Computed values

## hafnium substituted on the zirconium site at the 180° domain wall on (010) in ferroelectric Pca2_1 ZrO2, same tetragonal distortion in both domains, no polar-layer offset, q = 0, defect at nonpolar parent coordinates (0, 0, 0), 54 Å² of DW per defect, DW motion without O leaving its cation tetrahedron
LDA on r2SCAN+rVV10 geometries results
remark: not checked against measurements
barrier to the wall stepping through the defect in the more favorable direction: 0.156 eV
activation energy of the single wall step that crosses the defect, taken in the harder direction: 0.199 eV
overall barrier to wall passage through the defect, lower-barrier direction: 0.217 eV
ΔE_barrier for the DW to pass the defect, overall, harder direction: 0.222 eV
domain-wall motion barrier without the defect, for the same wall area: 0.174 eV

## V_O at the 180° (010) domain wall in orthorhombic Pca2_1 HfO2, locally Pbca wall with tetragonal-mode reversal but no polar-layer shift, moving with O going through the metal plane, one q = +2 defect per 53 Å² of wall, located at (0.25, 0.25, 0.25) in the non-polar parent cell, 4-fold O site
PBEsol on r2SCAN+rVV10 geometries results
remark: not checked against measurements; uncorrected for its images' field, which can attract the wall
barrier to the wall stepping through the defect in the more favorable direction: 1.212 eV
activation energy of the single wall step that crosses the defect, taken in the harder direction: 1.257 eV
overall barrier to wall passage through the defect, lower-barrier direction: 1.318 eV
ΔE_barrier for the DW to pass the defect, overall, harder direction: 1.318 eV

## Mg in place of Al at the 180° domain wall on (11-20) in wurtzite AlN, the armchair inversion boundary, charge -1, one defect per 107 Å² of wall, wall moving held flat
r2SCAN+rVV10 results
remark: not checked against measurements; uncorrected for its images' field, which can attract the wall
barrier to the wall stepping through the defect in the more favorable direction: 1.932 eV
activation energy of the single wall step that crosses the defect, taken in the harder direction: 1.932 eV
overall barrier to wall passage through the defect, lower-barrier direction: 2.083 eV
ΔE_barrier for the DW to pass the defect, overall, harder direction: 2.083 eV

## scandium substituted on the hafnium site at the 180° domain wall on (010) in ferroelectric Pca2_1 HfO2, same tetragonal distortion in both domains, no polar-layer offset, q = -1, defect at nonpolar parent coordinates (0, 0, 0), 53 Å² of DW per defect, DW motion without O leaving its cation tetrahedron
PBEsol on r2SCAN+rVV10 geometries results
remark: not checked against measurements; uncorrected for its images' field, which can attract the wall
barrier to the wall stepping through the defect in the more favorable direction: 0.178 eV
activation energy of the single wall step that crosses the defect, taken in the harder direction: 0.274 eV
overall barrier to wall passage through the defect, lower-barrier direction: 0.403 eV
ΔE_barrier for the DW to pass the defect, overall, harder direction: 0.404 eV

## Li dopant on the Al sublattice at the (10-10)-plane 180° domain wall in wurtzite AlN, zigzag IDB*, defect charge -2 e, 1 defect/93 Å² of domain wall, wall constrained to stay flat while moving
r2SCAN+rVV10 results
remark: not checked against measurements; the path didn't fully converge; uncorrected for its images' field, which can attract the wall
barrier to the wall stepping through the defect in the more favorable direction: 2.350 eV
activation energy of the single wall step that crosses the defect, taken in the harder direction: 2.809 eV
overall barrier to wall passage through the defect, lower-barrier direction: 3.389 eV
ΔE_barrier for the DW to pass the defect, overall, harder direction: 3.460 eV

## B dopant on the Al sublattice at the (21-30)-plane 180° domain wall in wurtzite AlN, IDB*, kink density 1 per 2.5 cells, wall displacement via kink migration, charge 0, wall coverage one defect per 123 Å²
r2SCAN+rVV10 results
remark: not checked against measurements
barrier to the wall stepping through the defect in the more favorable direction: 1.250 eV
activation energy of the single wall step that crosses the defect, taken in the harder direction: 1.250 eV
overall barrier to wall passage through the defect, lower-barrier direction: 1.736 eV
ΔE_barrier for the DW to pass the defect, overall, harder direction: 1.736 eV
domain-wall motion barrier without the defect, for the same wall area: 1.518 eV

## Al_Hf–V_O pair at the 180° domain wall lying in the (010) plane of the polar o-phase (Pca2₁) of HfO2, wall propagation by O passage through the cation plane, tetragonal mode flipped with zero polar-layer shift (local Pbca stacking), total defect charge +1, sites (0, 0, 0) and (0.25, -0.25, 0.25) of the nonpolar prototype cell, 3-fold O site, areal pair density 1/(53 Å²)
HSE06 on r2SCAN+rVV10 geometries results
remark: not checked against measurements; uncorrected for its images' field, which can attract the wall
barrier to the wall stepping through the defect in the more favorable direction: 1.048 eV
activation energy of the single wall step that crosses the defect, taken in the harder direction: 1.164 eV
overall barrier to wall passage through the defect, lower-barrier direction: 1.224 eV
ΔE_barrier for the DW to pass the defect, overall, harder direction: 1.225 eV

## Fe in place of Ti paired with a vacancy of O at the 180° domain wall on (100) in tetragonal PbTiO3, with a and b clamped to SrTiO3, charge +1, defect at (0.5, 0.5, 0.5) and (0.5, 0, 0.5) of the non-polar parent's cell, one defect per 65 Å² of wall, wall moving held flat
LDA on r2SCAN+rVV10 geometries results
remark: not checked against measurements; uncorrected for its images' field, which can attract the wall; may not be converged with the cell's length
barrier to the wall stepping through the defect in the more favorable direction: 0.259 eV
activation energy of the single wall step that crosses the defect, taken in the harder direction: 0.262 eV
overall barrier to wall passage through the defect, lower-barrier direction: 0.644 eV
ΔE_barrier for the DW to pass the defect, overall, harder direction: 0.648 eV

## wurtzite AlN with a nitrogen vacancy at a 180° domain wall on the (21-30) plane, wall: IDB*, kink spacing: 2½ cells, step: motion of these kinks, biaxial strain normal to polar axis: -2%, defect charge: +1, wall area per defect: 81 Å²
PBEsol on r2SCAN+rVV10 geometries results
remark: not checked against measurements; uncorrected for its images' field, which can attract the wall
barrier to the wall stepping through the defect in the more favorable direction: 0.681 eV
activation energy of the single wall step that crosses the defect, taken in the harder direction: 0.686 eV
overall barrier to wall passage through the defect, lower-barrier direction: 1.430 eV
ΔE_barrier for the DW to pass the defect, overall, harder direction: 1.451 eV

## Sc in place of Al at the 180° domain wall on (10-10) in wurtzite AlN, the zigzag inversion boundary IDB*, charge 0, one defect per 93 Å² of wall, wall moving held flat
PBEsol on r2SCAN+rVV10 geometries results
remark: not checked against measurements
barrier to the wall stepping through the defect in the more favorable direction: 2.813 eV
activation energy of the single wall step that crosses the defect, taken in the harder direction: 2.928 eV
overall barrier to wall passage through the defect, lower-barrier direction: 2.954 eV
ΔE_barrier for the DW to pass the defect, overall, harder direction: 2.971 eV
domain-wall motion barrier without the defect, for the same wall area: 2.868 eV

## Mg dopant on the Ga sublattice at the (21-30)-plane 180° domain wall in wurtzite GaN, IDB*, kink density 1 per 2.5 cells, wall displacement via kink migration, charge -1, wall coverage one defect per 87 Å²
LDA on r2SCAN+rVV10 geometries results
remark: not checked against measurements; uncorrected for its images' field, which can attract the wall
barrier to the wall stepping through the defect in the more favorable direction: 1.053 eV
activation energy of the single wall step that crosses the defect, taken in the harder direction: 1.056 eV
overall barrier to wall passage through the defect, lower-barrier direction: 1.239 eV
ΔE_barrier for the DW to pass the defect, overall, harder direction: 1.304 eV

## Y in place of Hf at the 180° domain wall on (010) in polar orthorhombic (Pca21) Hf0.5Zr0.5O2, with the tetragonal pattern kept and the polar layers in register, cations ordered in planes that alternate along c, at -2% biaxial strain across the polar axis, charge -1, defect at (0, 0, 0) of the non-polar parent's cell, one defect per 53 Å² of wall, wall moving with oxygen staying in its cation tetrahedron
PBEsol on r2SCAN+rVV10 geometries results
remark: not checked against measurements; the periodic cell distorts the wall's potential step; a lower state, in which the wall leaves or distant rows reverse, isn't counted; corrected for a drift in the clean cell's energy; uncorrected for its images' field, which can attract the wall
barrier to the wall stepping through the defect in the more favorable direction: 0.042 eV
activation energy of the single wall step that crosses the defect, taken in the harder direction: 0.296 eV